Simulation summary

With r²SCAN, we obtain for an In atom (bonded to 5 O and 1 H; to 6 O without the defect; 2.01 Å from the defect) at an O vacancy holding one H (charge +1; as H on metal; the missing O was bonded to 1 In and 2 Ga; nearest metals Ga at 1.8 Å, In at 2.0 Å, Ga at 2.7 Å, Zn at 3.2 Å and In at 3.3 Å) in amorphous In-Ga-Zn oxide (In:Ga:Zn = 2:1:1) (remark: such values missed their lab check, which had only other elements; a learned potential made the glass) a C_Q(¹¹⁵In) of -321 MHz and a quadrupole asymmetry parameter η of 0.27.
With B2GP-PLYP-D3(BJ)//ωB97X-D3(BJ), we obtain for the gas-phase dissociative ionization e⁻ + Rh(O)H2 → RhH2 + O⁺ + 2 e⁻ (remark: not checked against measurements) a reaction threshold energy from thermochemistry at 0 K of 17.01 eV.
Calculations on the reaction GeH4(g) + H* → GeH3* + H2(g) (exchange with a surface group; the molecule's Ge atom gives one of its own H atoms to the leaving group, and takes the surface's) at a surface Si atom on H-terminated Si(111) (surface cell area 1.15 nm²) with r²SCAN+rVV10 yield a d(Ge-Si) of the new bond, product of 2.38 Å and a d(Ge-H) of the new bond, product of 1.53 Å.
Calculations on gaseous ReOF4⁻ (singlet, anion of: tetrafluorooxorhenium) with B2GP-PLYP-D3(BJ)//ωB97X-D3(BJ) yield an electronic energy of the triplet state with respect to the singlet state of 0.33 eV.
Calculations on the aqueous cleavage of the Si-O bond of Si(CH3)2(CH2OC(O)(C(CH3)(=CH2)))-OCH3 by acid hydrolysis with H3O⁺ (3 further explicit waters, etchant at 1 mol/L, associative path) with LC-ωPBE-D3(BJ)/SMD//B3LYP-D4 (remark: this method missed its lab check) yield a Gibbs free energy of activation ΔG‡ at 25 °C for the greatest climb from the reactants or any previously reached minimum of 60.6 kJ mol⁻¹ and a log10 of the reaction rate per bond in 1/s from the Eyring equation at 25 °C with 1 M etchant of 2.2.
Calculations on a surface Co atom (bonded to 7 Si, and to Br of the adsorbate; 0.5 Å below the adsorbate-free surface's top heavy atom) beside adsorbed atomic Br on pristine CoSi2(111) terminated by a complete Si–Co–Si triple layer (areal coverage of 0.91 per square nanometer) with PBEsol ΔSCF on r²SCAN+rVV10 geometries (remark: its lab check passed, but had no case like this; its calibration, in a metal, may not carry over) yield a binding energy of the Co 2p3/2 photoemission line (zero at the Fermi level, calibrated using one measured line) of 778.29 eV.
With rev-vdW-DF2, we obtain for the Ru(10-10) slab with a single As-for-Ru substitution at 0.7 Å depth (off-site relaxation of As) (remark: this method missed its lab check on pure metals) a reaction energy of As-for-Ru substitution by AsH3 gas, with 3/2 H2(g) and solid Ru as by-products of -2.12 eV and an E_seg (vs. equivalent site 4.6 Å deep, negative when this site is preferred) of -2.21 eV.
Calculations on the gas-phase dissociation RhCp(CO)(NCMe)⁻ (rearranged) → RhCp(NCMe)⁻ + CO (NCMe: acetonitrile) with ωB97M-V//ωB97X-D3(BJ) (remark: not checked against measurements; spin-contaminated) yield a dissociation energy (T = 0 K) of 2.20 eV.
Calculations on the ionization of [WO2(C3H3O4)(OH)(H2O)] in water to its conjugate base [WO2(C3H2O4)(OH)(H2O)]⁻ and H⁺ (ligand, in any protonation state: malonate) with PBE0-D3(BJ)/SMD//B3LYP-D4 with no outer waters and a literature proton hydration energy (remark: the same calculation in ωB97M-V/SMD missed its lab check; the method's mean absolute error on like measurements is 4.1 log units) yield a −log₁₀ Ka (T = 25 °C) of -1.3.
Calculations on CaCu2Si2 in I4/mmm with r²SCAN (remark: not checked against measurements) yield an areal ballistic conductance for transport normal to the (001) plane of 0.677 ×10¹⁵ S/m², an areal ballistic conductance for transport normal to the (100) plane of 0.562 ×10¹⁵ S/m², an areal ballistic conductance for transport normal to the (110) plane of 0.555 ×10¹⁵ S/m², an areal ballistic conductance for transport normal to the (101) plane of 0.591 ×10¹⁵ S/m², an areal ballistic conductance for transport normal to the (111) plane of 0.569 ×10¹⁵ S/m² and an orientation-averaged ballistic conductance per unit area of 0.610 ×10¹⁵ S/m².
Calculations on the reaction Si-CH3 + H2S → Si-SH + CH4 of one molecule with one Si-CH3 bond in Si36N22C28H54 model of a-SiCN:H at 39 at% H (at the bond with the lowest-energy activated complex found) with PBE0-D3(BJ) on r²SCAN+rVV10 geometries (remark: barely checked against measurements; the glass is a bond-switching model; probably about 0.2 eV too low, to judge by coupled cluster on molecules; a higher saddle may lie on the way) yield an E_act with respect to the molecule's most favorable state next to the bond of 1.67 eV.
With r²SCAN+rVV10, we obtain for BMe3 adsorbed on α-cristobalite SiO2(101) with 4.9 single silanols per nm² (coverage 0.61 per nm², intact) a deformation energy of the surface of 0.05 eV, a ΔE_def of the adsorbate of 0.05 eV, an interaction energy of the deformed adsorbate and surface of -0.52 eV and a ΔEc,nl on adsorption (nonlocal dispersion term) of -0.24 eV.